{"formula": "the gas-phase abstraction WOCl4 + H → WOCl3 + HCl", "xc": "r2SCAN-D4//ωB97X-D3(BJ)", "remark": "the same calculation in ωB97M-V missed its lab check on transition metals' reaction enthalpies; strong spin-orbit coupling is left out", "enthalpy of reaction at 298 K [kJ/mol]": -119.7}